rosiaite (lead metaantimonate) | r²SCAN | mass density: 6.85 g/cm^3 | energy relative to competing phases: -82 meV/atom | atomization energy per atom: 4.32 eV per atom